Computed values

Within LDA, a bilayer of PtSSe (Se-Pt-S from the bottom) on H-MoTe2 in AbA AcB stacking (stacking listed bottom to top, anions in uppercase, layers strained to a common in-plane lattice constant) (remark: not checked against measurements) is found to have a stacking energy relative to AbA BaC of 88.53 meV per unit cell, an interlayer spacing d (between the facing atomic planes) of 3.900 Å and a potential step ΔV (upper minus lower vacuum) of -762.2 mV.